First-principles data

orthorhombic Li$_{2}$SOH$_{2}$ in #31
functional: HSE06 hybrid DFT
E$_{f}$: -1.19 eV per atom